When an isolated slab with 5 metal-atom layers built from bulk ferroelectric Pca21 Hf0.5Zr0.5O2 in the (111) orientation (1 F⁻ added at the positive polar surface and 1 F replacing O at the negative one per 91 Å², 1×2 in-plane supercell, polar c axis, Hf planes alternating with Zr planes) is calculated with r²SCAN+rVV10 (remark: not checked against measurements), the relative change in interlayer spacing from the bulk value for cation layers 1 and 2 (layer 1 at the positive face of the polarisation) is 0.2 %, the relative change in interlayer spacing from the bulk value for cation layers 2 and 3 (layer 1 at the positive face of the polarisation) is 0.1 %, the relative change in interlayer spacing from the bulk value for cation layers 3 and 4 (layer 1 at the positive face of the polarisation) is 0.2 % and the relative change in interlayer spacing from the bulk value for cation layers 4 and 5 (layer 1 at the positive face of the polarisation) is -0.2 %.
When a freestanding HfO2 membrane with (001) faces and 3 cation layers, derived from the tetragonal P42/nmc polymorph (pristine surface, fixed symmetry, indexed using lattice parameters 3.6, 3.6 and 5.2 Å) is calculated with r²SCAN+rVV10 (remark: this method missed its lab check; keeps its phase only while its symmetry is held), the cation interlayer relaxation Δd_1,2 vs. bulk (counted from the surface inward, top and bottom averaged) is 2.2 %.
We ran r²SCAN+rVV10 on a freestanding (100)-oriented nonpolar Pbcn ZrO2 thin film with a thickness of 6 cation layers (hkl for a 5.0 × 5.6 × 5.2 Å cell, ε_biax = -1.5%, bare) (remark: this method missed its lab check; the Pbcn crystal isn't quite a minimum; the film left that phase as it relaxed, and what it became depends on the search) and found that its cation interlayer relaxation Δd_1,2 vs. bulk (counted from the surface inward, top and bottom averaged) is -12.0 %, its cation interlayer relaxation Δd_2,3 vs. bulk (counted from the surface inward, top and bottom averaged) is 10.3 % and its cation interlayer relaxation Δd_3,4 vs. bulk (counted from the surface inward, top and bottom averaged) is -10.2 %.